First-principles data

monoclinic AgAlS₂O₈ in C2/m, No. 12
functional: HLE17
remark: doubtful
directional harmonic mean hole mass ⟨1/mh*⟩⁻¹: 3.379 mₑ

rhombohedral Sr₂LaSc₃Sn₂O₁₂ in R3, No. 146
functional: mBJ
directional harmonic mean hole mass ⟨1/mh*⟩⁻¹: 2.323 mₑ

orthorhombic SrSnO₂ in Pmmn, No. 59
functional: DFT (r2SCAN)
directional harmonic mean hole mass ⟨1/mh*⟩⁻¹: 1.623 mₑ

orthorhombic Cs₂RuF₂I₃Br in Fmm2, No. 42
functional: DFT (r2SCAN)
remark: doubtful
directional harmonic mean hole mass ⟨1/mh*⟩⁻¹: 2.779 mₑ

orthorhombic MgSi₂O₅ in Cmcm, No. 63
functional: MS0
directional harmonic mean hole mass ⟨1/mh*⟩⁻¹: 2.817 mₑ

NaCaP in F-43m
functional: TASK
remark: doubtful
directional harmonic mean hole mass ⟨1/mh*⟩⁻¹: 3.619 mₑ

monoclinic CsK₂HSe₂O₈ in Cm, No. 8
functional: vdW-DF-cx
remark: doubtful
directional harmonic mean hole mass ⟨1/mh*⟩⁻¹: 3.351 mₑ

Tl2HgSe2 in Pbam
functional: mBJ
directional harmonic mean hole mass ⟨1/mh*⟩⁻¹: 1.620 mₑ

monoclinic Rb₂AsSnH in P2₁/m, No. 11
functional: DFT (r2SCAN)
directional harmonic mean hole mass ⟨1/mh*⟩⁻¹: 0.531 mₑ

triclinic SrCuO₄ in P1̄, No. 2
functional: LDA+U
remark: doubtful
directional harmonic mean hole mass ⟨1/mh*⟩⁻¹: 4.978 mₑ

tetragonal Cd₅SeTe₄ in I4̄m2, No. 119
functional: DFT (LDA)
directional harmonic mean hole mass ⟨1/mh*⟩⁻¹: 0.095 mₑ

cubic Sr₆TiO₈ in Fm3̄m, No. 225
functional: hybrid DFT (HSE06)
remark: doubtful
directional harmonic mean hole mass ⟨1/mh*⟩⁻¹: 1.269 mₑ